Simulation summary

compound  symmetry  case  functional  result
Li2Mg4Pd4GeSb3  Cmm2  -  r2SCAN+rVV10, for the best-conducting or the mean polarisation  energy of the lowest plasmon for the best-conducting or the mean polarisation 1.82 eV
InAlF6  #149  temperature: 300  Boltzmann equation in the hybrid HSE06  mean lattice thermal conductivity in HSE06 at 300 K 10.0 W/(m K); lattice thermal conductivity in its worst direction at 300 K by the Boltzmann equation in HSE06 8.04 W/(m K); ratio of the best direction's lattice thermal conductivity to the worst's at 300 K by the Boltzmann equation in HSE06 1.73; mean width of the phonons, as a share of their frequency, at 300 K by the Boltzmann equation in HSE06 1.89 %; share of the lattice thermal conductivity that is tunnelling between modes at 300 K by the Boltzmann equation in HSE06 2.46 %